Simulation summary

Crystal; Space group; Theory; Result
Fe5Co3; P4/mmm; r2SCAN meta-GGA; "reflectivity at 450 nm 50 %; reflectivity at 550 nm 51 %; reflectivity at 633 nm 54 %; reflectivity at 650 nm 54 %"
orthorhombic RhBi3; Pnma; r2SCAN+rVV10; "C11 99.1 GPa; C12 32.3 GPa; C13 34.6 GPa; C22 80.9 GPa; C23 38.6 GPa; C33 59.9 GPa"
tetragonal PdSn5As4; I4/mmm; r2SCAN meta-GGA; "ε′(633 nm) -18; imaginary permittivity ε″ at 633 nm 32"
monoclinic C9H7N7; Pc; HSE06 hybrid DFT; "theoretical direct band gap 4.40 eV; theoretical fundamental gap including spin–orbit effects 4.29 eV"
monoclinic SrGa2I8; C2/m; HSE06 hybrid DFT; "theoretical direct band gap 3.31 eV; theoretical fundamental gap including spin–orbit effects 2.94 eV; theoretical smallest same-k valence-to-conduction gap with SOC 2.99 eV"
ScIrSn2; Cmcm; r2SCAN meta-GGA; heat of formation -0.56 eV atom⁻¹
tetragonal ScRuSn4; I4/mcm; r2SCAN meta-GGA; "average Bader volume per Sc atom 12.4 Å3; average Bader volume per Ru atom 20.1 Å3; average Bader volume per Sn atom 25.2 Å3"
cementite-type tricobalt carbide; -; r2SCAN meta-GGA; "bare plasma frequency ωpl 3.31 eV; square root of the mean-square Fermi velocity 2.14 ×10⁵ m/s; figure of merit ρ0λ 12.5 ×10⁻¹⁶ Ω m²; minimum unscreened plasma frequency 3.20 eV; Drude plasma energy (maximum over directions) 3.46 eV; figure of merit ρλ along the optimal transport axis 11.7 ×10⁻¹⁶ Ω m²"
monoclinic BaAl2P2; P21/m; r2SCAN meta-GGA; C46 0.6 GPa
orthorhombic La6Zn5Si; Cmmm; r2SCAN meta-GGA; mean atomic volume 26.3 Å^3/atom
triclinic Sm3(BO3)S3; P-1; r2SCAN meta-GGA; "C24 -13.4 GPa; C25 7.6 GPa; C26 4.5 GPa; C34 -1.3 GPa; C35 5.3 GPa; C36 -3.4 GPa"
monoclinic K2SrCeTe4; P2/m; r2SCAN+rVV10; "strontium electric field gradient (Vzz) 1.63 ×10²¹ V/m²; ηQ(Sr) 0.53; magnitude of CQ(Sr) 12.0 MHz; maximum strontium nuclear quadrupole resonance (NQR) frequency 1.95 MHz"
monoclinic RbLiCoCl4; P21/m; r2SCAN+U+rVV10; heat of formation -1.66 eV atom⁻¹
trigonal Ba3Fe2HfO9; P-3m1; HSE06 hybrid DFT; theoretical band-gap energy 0.00 eV
TlLuS2; R-3m; HSE06 hybrid DFT; "theoretical direct band gap 3.23 eV; theoretical fundamental gap including spin–orbit effects 1.60 eV; theoretical smallest same-k valence-to-conduction gap with SOC 3.10 eV"
monoclinic CsK2LaV2O8; P21/m; r2SCAN meta-GGA; "distance between the nearest vanadium and oxygen atoms 1.68 angstrom; distance between the nearest lanthanum and oxygen atoms 2.42 angstrom; distance between the nearest potassium and oxygen atoms 2.76 angstrom; distance between the nearest cesium and oxygen atoms 2.81 angstrom"
hexagonal AgAu5Zn3; P63/mcm; r2SCAN meta-GGA; ρλ along the worst axis 10.7 ×10⁻¹⁶ Ω m²
orthorhombic Ba3GaO; Pnma; HSE06 hybrid DFT; theoretical band-gap energy 0.00 eV
monoclinic SrFe4Cm3O12; Pm; HSE06 hybrid DFT; theoretical band-gap energy 0.00 eV
Cs3La2BiSe6; C2/m; r2SCAN+rVV10; "magnitude of CQ(Bi) 66.5 MHz; maximum bismuth nuclear quadrupole resonance (NQR) frequency 11.1 MHz"
tetragonal EuScGe; I4/mmm; r2SCAN meta-GGA; "C11 97.2 GPa; C12 33.6 GPa; C13 22.8 GPa; C33 108 GPa; C44 31.0 GPa; C66 58.3 GPa"
Au2MnIn; Fm-3m; r2SCAN meta-GGA; "orbital-resolved DOS at EF for Au 5d (eV⁻¹ per Au atom) 0.075; orbital-resolved DOS at EF for Mn 3d (eV⁻¹ per Mn atom) 0.43; orbital-resolved DOS at EF for In 5s (eV⁻¹ per In atom) 0.088; orbital-resolved DOS at EF for In 5p (eV⁻¹ per In atom) 0.42"
rhombohedral Co3NiAs12; R-3; r2SCAN meta-GGA; "bare plasma frequency ωpl 1.71 eV; square root of the mean-square Fermi velocity 2.63 ×10⁵ m/s; figure of merit ρ0λ 47.3 ×10⁻¹⁶ Ω m²; minimum unscreened plasma frequency 1.48 eV; Drude plasma energy (maximum over directions) 1.82 eV; figure of merit ρλ along the optimal transport axis 42.7 ×10⁻¹⁶ Ω m²"
Ba2Si; Fm-3m; r2SCAN meta-GGA; mean atomic volume 42.5 Å^3/atom